DFT results

Calculations on a slab model of the monoclinic ZrO2 (100) surface (P21/c, free-standing, 5 cation layers) (without adsorbed species) with r2SCAN+rVV10 (remark: not checked against measurements) yield a cation interlayer distance d_1,2, counted from the higher-vacuum-level face of 2.212 Å, a cation interlayer distance d_2,3, counted from the higher-vacuum-level face of 2.808 Å, a cation interlayer distance d_3,4, counted from the higher-vacuum-level face of 2.225 Å and a cation interlayer distance d_4,5, counted from the higher-vacuum-level face of 2.754 Å. With r2SCAN+rVV10, we obtain for a freestanding (111)-oriented nonpolar Pbcn HfO2 thin film with a thickness of 5 cation layers (indexed in a 4.9 × 5.7 × 5.2 Å basis, double-sided HF adsorption, 1 per side per 48 Å² cell) (remark: not checked against measurements) an interlayer spacing between cation layers 1 and 2 (numbered from the surface, averaged over both faces) of 3.024 Å and an interlayer spacing between cation layers 2 and 3 (numbered from the surface, averaged over both faces) of 3.030 Å. Calculations on a free-standing Hf0.5Zr0.5O2 slab (parent phase: tetragonal P42/nmc, orientation: (001), cation layers: 6) (hkl relative to a 3.6 Å × 3.6 Å × 5.2 Å cell, alternating Hf and Zr cation planes, each surface covered with 1 H2O per 26 Å² cell) with r2SCAN+rVV10 (remark: not checked against measurements; the film left that phase as it relaxed, and what it became depends on the search; sensitive to the arrangement of H) yield a cation interlayer distance d_1,2, counted from the higher-vacuum-level face of 2.621 Å, a cation interlayer distance d_2,3, counted from the higher-vacuum-level face of 2.631 Å, a cation interlayer distance d_3,4, counted from the higher-vacuum-level face of 2.627 Å, a cation interlayer distance d_4,5, counted from the higher-vacuum-level face of 2.629 Å and a cation interlayer distance d_5,6, counted from the higher-vacuum-level face of 2.623 Å.